r²SCAN+rVV10 predicts that a shorted capacitor of tetragonal (P4mm) KNbO3 (001) between Al(001) electrodes (16 cation planes thick, ending in NbO2 below and KO above, fcc Al strained to fit the film, abrupt single-domain model, polarized away from the top interface, at the interface that the polarization points away from) (remark: not checked against measurements; an electrode reconstructed) has a number of contacts from film O to electrode Al, normalized by interface area of 6.3 per nm², a minimum d(O–Al) across the interface (film O, electrode Al) of 1.74 Å, an avg. contact length, film O to electrode Al of 1.74 Å, a number of contacts from film K to electrode Al, normalized by interface area of 31.7 per nm², a minimum d(K–Al) across the interface (film K, electrode Al) of 3.14 Å and an avg. contact length, film K to electrode Al of 3.41 Å. r²SCAN+rVV10 gives a metal-ferroelectric-metal stack of (001)-oriented P4mm BaTiO3 and Al(001) electrodes at zero bias (16 cation planes thick, ending in TiO2 below and BaO above, fcc Al strained to fit the film, abrupt single-domain model, polarized away from the top interface, at the interface that the polarization points toward) (remark: not checked against measurements; an electrode reconstructed) a number of contacts from film O to electrode Al, normalized by interface area of 12.7 per nm², a minimum d(O–Al) across the interface (film O, electrode Al) of 1.89 Å, an avg. contact length, film O to electrode Al of 1.89 Å, a number of contacts from film Ti to electrode Al, normalized by interface area of 25.4 per nm², a minimum d(Ti–Al) across the interface (film Ti, electrode Al) of 2.83 Å and an avg. contact length, film Ti to electrode Al of 2.84 Å. r²SCAN+rVV10 predicts that a RhAl(110)/FE-ZrO2(001) (Pca2_1)/RhAl(110) junction at zero bias (short circuit) (8 cation planes thick, CsCl-type RhAl strained to fit the film, abrupt single-domain model, polarization counted from cubic fluorite, at the interface that the polarization points toward) (remark: not checked against measurements; the film reconstructed here) has a number of contacts from film O to electrode Al, normalized by interface area of 3.8 per nm², a minimum d(O–Al) across the interface (film O, electrode Al) of 1.82 Å, an avg. contact length, film O to electrode Al of 1.91 Å, a number of contacts from film O to electrode Rh, normalized by interface area of 2.5 per nm², a minimum d(O–Rh) across the interface (film O, electrode Rh) of 2.15 Å and an avg. contact length, film O to electrode Rh of 2.19 Å. r²SCAN+rVV10 gives the Al(111)/Pca2_1-Hf0.5Zr0.5O2(111)/Al(111) junction in short circuit (6 cation planes thick, ordered alloy, fcc Al strained to fit the film, abrupt single-domain model, polarization counted from cubic fluorite, at the interface that the polarization points toward) (remark: not checked against measurements) a number of contacts from film O to electrode Al, normalized by interface area of 6.6 per nm², a minimum d(O–Al) across the interface (film O, electrode Al) of 1.85 Å, an avg. contact length, film O to electrode Al of 1.88 Å, a number of contacts from film Hf to electrode Al, normalized by interface area of 11.0 per nm², a minimum d(Hf–Al) across the interface (film Hf, electrode Al) of 2.94 Å and an avg. contact length, film Hf to electrode Al of 3.16 Å. r²SCAN+rVV10 predicts that an IrAl(110)/FE-Hf0.5Zr0.5O2(001) (Pca2_1)/IrAl(110) junction at zero bias (short circuit) (8 cation planes thick, ordered alloy, CsCl-type IrAl strained to fit the film, abrupt single-domain model, polarization counted from cubic fluorite, at the interface that the polarization points toward) (remark: not checked against measurements) has a number of contacts from film O to electrode Al, normalized by interface area of 3.8 per nm², a minimum d(O–Al) across the interface (film O, electrode Al) of 1.83 Å, an avg. contact length, film O to electrode Al of 1.89 Å, a number of contacts from film O to electrode Ir, normalized by interface area of 2.5 per nm², a minimum d(O–Ir) across the interface (film O, electrode Ir) of 2.11 Å and an avg. contact length, film O to electrode Ir of 2.16 Å.